Computed values

r2SCAN+rVV10 with HSE06 band edges predicts that a fluorine-on-oxygen substitution (F_{O}) in triclinic C16H13ClO2S (P-1, #2) (2i site at (0.31, 0.68, 0.3)) has a N_unpaired (q = +1) of 0.00, a N_unpaired (q = 0) of 1 and a N_unpaired (q = -1) of 0.00.
r2SCAN+rVV10 gives the monoclinic sulfur(VI) oxide (10-1) surface (P21/c, #14) (top layer 2 O, then S) a γ_surf of 0.26 J m-2.
r2SCAN+rVV10 with HSE06 band edges predicts that the oxygen vacancy (V_{O}) in orthorhombic palladium(II) iodate (Pbca, #61) (8c position, (x, y, z) = (0.18, -0.01, 0.45)) has an E(0/-) - E_VBM of 2.04 eV and an E_CBM - E(0/-) of 0.81 eV.
HSE06 hybrid DFT predicts that the cadmium vacancy (V_{Cd}) in orthorhombic CdSiAsP (I212121, #24) has an E(2+/0) - E_VBM of 0.03 eV, an E_CBM - E(2+/0) of 1.81 eV, an E(0/2-) - E_VBM of 0.34 eV and an E_CBM - E(0/2-) of 1.51 eV.
r2SCAN with HSE06 band edges gives interstitial H in ScAl3C3 (P63/mmc) (in the growth that favours it most) a formation energy for EF in the middle of the band gap of 0.89 eV.
r2SCAN+rVV10 gives the (001) surface of CrSbSe3 (Pnma) (ending in Se over Sb) a magnetization integrated within the sphere around each topmost Cr atom of 2.96 μ_B.
r2SCAN meta-GGA gives a neutral Ag vacancy in ScAg4 (I4/m) (Ag-rich) an unrelaxed defect formation energy of 1.30 eV and a change in net magnetisation of 0.0 μ_B.
r2SCAN+rVV10 gives the alpha-germanium(II) telluride (11-20) surface (top layer GeTe, then GeTe) a calculated surface electronic gap of 0.51 eV.